* a-Ga-Zn-O (cation ratio Ga:Zn = 1:1), O atom (bonded to 2 Ga and 1 Zn; 2.69 Å from the defect) at an O vacancy holding two H (charge 0; as two H on metals; the missing O was bonded to 2 Ga and 1 Zn; nearest metals Ga at 1.8 Å, Ga at 2.1 Å, Zn at 2.1 Å, Ga at 3.5 Å and Zn at 3.7 Å): LAK on r2SCAN geometries (remark: such values missed their lab check; a learned potential made the glass) C_Q(¹⁷O) 4.09 MHz
* reaction Pt(CH3)2(Cp)* → Pt(CH3)2* + (Cp)* on Si-terminated PtSi(011) (axes b < a < c): optB88-vdW//rev-vdW-DF2 (remark: the same calculation in rev-vdW-DF2 missed its lab check; the barrier may be too low, as DFT didn't follow the whole path) activation barrier relative to the adsorbed reactant 0.28 eV
* SiH3SiHSiH3 on Me-amd-precovered Ni/Si-terminated NiSi(111) (1.9 Me-amd/nm²), 1.54 nm² cell, Me-amd: N,N'-dimethylacetamidinate: RPBE//rev-vdW-DF2 (remark: the same calculation in rev-vdW-DF2 missed its lab check on clean surfaces; the layer rearranges into a higher form than its reference, and a lower one may exist; the search may have missed a lower arrangement of the layer; the clean surface's cell may differ in width) change in adsorbate binding energy from the clean surface (positive = weakened, negative = strengthened) 0.30 eV
* the aqueous cleavage of the Si-N bond of Si(NHSiH3)(NH2)2-NH2 (a cluster model of silicon nitride) by two HF, 3 further explicit waters, etchant at 1 mol/L, its parts already together, associative path: r2SCAN-D4/SMD//B3LYP-D4 (remark: this method missed its lab check; ωB97M-V's Si-N barriers are far below those from measured etch rates) Gibbs energy of activation at 25 °C taken as the largest increase from the reactants or any preceding minimum on or off the reaction path 42.2 kJ/mol, log10 of the pseudo-first-order Eyring rate constant per bond in s⁻¹ at 25 °C and 1 mol/L preassociated etchant 5.4
* Ge, Ti_{i}, at the measured lattice, charge +1, spin 3/2, about Td symmetry, nucleus: Ge with 4 Ge at 2.45 Å, 6.19 Å from the atom with the most spin, mean of 12 alike: r2SCAN on HSE06 geometries (remark: the isotropic part lacks core polarization) ⁷³Ge Fermi contact hyperfine interaction -1.59 MHz, uniaxial part (A∥ − A_iso)/2 of the Ge-73 hyperfine tensor -0.05 MHz
* Si, Ti_{i}, charge 0, spin 1, about C3v symmetry, nucleus: Ti with 10 Si at 2.43 to 2.78 Å, part of the defect and with the most spin: DD-PBE0 on HSE06 geometries (remark: not checked against measurements; the ground state is unsure) nuclear quadrupole coupling constant CQ of ⁴⁷Ti -6.94 MHz
* m-O2Zr, Sr_{Zr}, charge -1, spin 1/2, about C1 symmetry, nucleus: Zr with 7 O at 2.03 to 2.44 Å, 2.04 Å from the atom with the most spin: r2SCAN on HSE06 geometries (remark: this charge is never the stable one; the isotropic part lacks core polarization; in a test radical the isotropic part was over 25% off the all-electron value) ⁹¹Zr dipolar hyperfine term T (A∥ = a_iso + 2T) 0.71 MHz
* an N vacancy near the interface of SiO2 on the polar faces of GaN, 3.9 Å into the GaN from interface 1, the Ga face, (0001), of GaN against SiO2, total charge +1, reaction: the N vacancy + H2 → 2 H on its cations: r²SCAN (remark: one path at one site in one model; the H2 is bound to the site; the products have a lower arrangement; only H's modes are counted; not checked against measurements) ZPE(TS) − ZPE(initial state), H isotope -0.076 eV, ZPE correction to Ea,fwd with D in place of H -0.054 eV, ΔZPE‡_rev (H) -0.014 eV, ZPE correction to the reverse activation energy (D) -0.010 eV, reaction ZPE change, products minus reactants, with ¹H -0.062 eV, ΔZPE of reaction for D -0.044 eV
* N replacing O, plus added F, near the interface of an amorphous HfO2 layer on amorphous In2O3, 0.6 Å into the a-In2O3 from interface 1: HSE (remark: one site in one model; the defect moves or rebonds away from this site; its depth differs with its charge; this method missed its lab check) Fermi-contact term A_iso for N-14, atom of highest spin density, q = +3 43.8 MHz
* the reaction Ru(Me-amd)(CO)2* → Ru(Me-amd)(CO)* + CO* on Al/Ru-terminated RuAl(110), Me-amd: N,N'-dimethylacetamidinate: harmonic transition-state theory on RPBE//rev-vdW-DF2 (remark: an earlier saddle may be higher) log10 of the forward rate constant in s⁻¹ at 200 °C 6.6, log10 of the forward rate constant in s⁻¹ at 300 °C 7.5, log10 of the forward rate constant in s⁻¹ at 400 °C 8.2, log10(k_rev/s⁻¹) at 300 °C, per site at unit coverages 5.7
* near-interface Si dangling bond with three O back-bonds at SiO2/Si-strained Si0.5Ge0.5(001), 3.6 Å into the amorphous SiO2 from interface 2, total charge 0, reaction: Si-H + H′2 → Si-H′ + HH′: HSE06 + transition-state theory with a kT/h prefactor (remark: one path at one site in one model; an end point may not be fully relaxed; this method missed its lab check) order of magnitude, log10(k/s⁻¹), of the forward rate with zero-point vibrational energy correction at 125 °C -16.5, order of magnitude, log10(k/s⁻¹), of the forward rate with zero-point vibrational energy correction at 400 °C -4.3, common logarithm of the zero-point-corrected back-reaction rate in s⁻¹ at 125 °C -20.4, common logarithm of the zero-point-corrected back-reaction rate in s⁻¹ at 400 °C -6.5
* a free-standing (110) film of 4 cation layers cut from α-PbO2-type (Pbcn) TiO2, indexed on a 4.5 × 5.5 × 4.9 Å cell, with 3 H2O taken up on each face per 35 Å² cell: LDA on r2SCAN+rVV10 geometries (remark: not checked against measurements; some molecules are loosely bound and turn easily; sensitive to the arrangement of H) magnitude of the vacuum potential step across the slab 0.41 eV
* abstraction GeCl2(g) + GeH3(g) → GeCl(g) + GeH3Cl(g): r2SCAN-D4 on a saddle from the learned potential OrbMol-v2 (remark: not checked against measurements; DFT didn't confirm this saddle) saddle-point electronic energy relative to the reactant asymptote on the doublet potential energy surface -21.8 kJ/mol
* ZnCl2(100) (δ polymorph), reaction Zn* + 2 Cl* + SMe2(g) → Zn vacancy + ZnCl2(SMe2)(g) at a top Zn atom (originally bonded to 4 Cl), simulation cell with a 1.82 nm² cross-section parallel to the surface: ωB97M-V//r2SCAN+rVV10 (remark: not checked against measurements) overall reaction energy per atom removed 1.74 eV
* HCOOH(a) → HCO(a) + OH(a) on Ru(10-15) precovered with 8.9 × 10¹⁴ CO/cm², 1.35 nm² of surface per periodic cell: harmonic transition-state theory on RPBE//rev-vdW-DF2 (remark: the barrier may be too high, as the path starts above the reactants' lowest state; the layer rearranges into a higher form than its reference, and a lower one may exist; the search may have missed a lower arrangement of the layer; any barrier to entering the layer is left out) log10 of the reactive sticking coefficient at 300 °C, neglecting site blocking by the layer -21.4
* α-cristobalite SiO2(101) with 4.9 single silanols per nm², reaction O-SiCl3* + OH → O-SiCl2(OH)* + Cl (ligand's substitution by a radical; following O-H* + SiCl4 → O-SiCl3* + HCl; the grafted Si is bonded to one O of the surface), 1.63 nm² cell: rev-vdW-DF2//r2SCAN+rVV10 (remark: not checked against measurements; a barrierless path may exist; a lower path may exist) energy barrier relative to the adsorbed reactants -0.05 eV, saddle-point energy relative to the reactant asymptote -0.25 eV, transition-state energy relative to the adsorbed products 1.18 eV, overall barrier height including desorption, max(Ej − Ei) over all states i and later states j 0.47 eV
* aqueous-phase scission of the indium–arsenic bond in In(OH)2(H2O)-AsH2 (a molecular model for InAs) by HF, explicit solvation by 6 further H2O, 1 mol dm⁻³ etchant, mechanism in which the metal first coordinates the new ligand: ωB97M-V/SMD//B3LYP-D4 (remark: this method missed its lab check; includes the metal's uptake of water; the metal may hold too few waters) Gibbs free energy of the product complex relative to the separated reactants at 25 °C -12.1 kJ/mol
* Si dangling bond (backed by three N) near the SiO2/Si3N4 interface, 2.0 Å into the amorphous Si3N4 from interface 1, total charge +1, reaction: Si-H → bare Si + H on a nearby anion: HSE (remark: one path at one site in one model; may include a change elsewhere in the stack; not checked against measurements) reverse energy barrier 0.73 eV
* P substituting for Si at the coincidence interface of tetragonal MoSi2(110) with two sheets of graphene, one solute atom per 0.71 nm², matched at 4:13 surface cells, rotated by 13.9°, graphene strained by 2.1% and 1.8%: r2SCAN+rVV10 (remark: the same calculation in r2SCAN missed its lab check; an idealized interface, with no sites tried inside the graphene) Rice-Wang strengthening energy per solute atom (positive = strengthening, negative = embrittling), solute remaining on the MoSi2 surface 0.00 eV, change in Griffith work of interfacial separation due to the solute, per unit area, solute on the MoSi2 free surface after cleavage 0.00 J/m^2
* Si2W (I4/mmm, No. 139), Be diffusion via vacancies, Si-site substitutional–vacancy pair, vacancy also on the Si site: r²SCAN Q_Bader(Be), lowest-energy state 1.49 e, Be magnetic moment in the lowest-energy configuration 0 μB, defect relaxation volume in the ground state -4.7 Å^3, nearest beryllium-silicon separation in the lowest-energy state 2.48 Å, nearest beryllium-tungsten separation in the lowest-energy state 2.61 Å
* monoclinic HfO2 (P21/c, No. 14), (Zr_{Hf}–Mg_{Hf}) defect complex, in the q = 0 charge state: r²SCAN average Bader charge of 2 O atoms 3.1 Å from the defect center -1.35 e, QTAIM charge of a single Hf atom 3.2 Å away from the defect centre 2.63 e, QTAIM charge of a single O atom 3.4 Å away from the defect centre -1.38 e, QTAIM charge of a single O atom 3.5 Å away from the defect centre -1.36 e, QTAIM charge of a single O atom 3.7 Å away from the defect centre -1.31 e, average Bader charge of 2 O atoms 3.8 Å from the defect center -1.36 e
* Al (Fm-3m, No. 225), K in solid solution: optB86b-vdW on r2SCAN geometries (remark: the same calculation in r2SCAN missed its lab check on differences between solutes) equilibrium activation energy for diffusion by the vacancy mechanism, relative to its most stable site 0.58 eV
* gaseous Ni(acac)(CH3), acac: acetylacetonate: ωB97X-D3(BJ) electric dipole moment 3.09 D
* Si3≡Si• dangling bond near the SiO2/Si(001) interface, 0.7 Å into the Si from interface 2, total charge +1, reaction: Si-H → bare Si + H on a nearby anion: HISS (remark: one path at one site in one model; the same calculation in HSE06 missed its lab check) reverse energy barrier 0.60 eV